Calculated properties

At the r2SCAN level, an O vacancy (charge +1; the missing O was bonded to 3 In and 1 Ga; nearest metals In at 2.1 Å, In at 2.3 Å, Ga at 2.3 Å, In at 2.5 Å and Ga at 3.4 Å) in amorphous-phase InGaZnO<sub>4</sub> (remark: not checked against measurements; a learned potential made the glass; it may ionize in a larger cell; this form is never the stable one in HSE06) shows a standard deviation of the whole ESR pattern from In, Ga and H hyperfine splittings of 181.5 mT, a standard deviation of the whole ESR pattern from In, Ga and H hyperfine splittings (without the nucleus that adds most) of 119.1 mT and a participation ratio of the spin (as a share of a cell of about 170 atoms) of 0.213.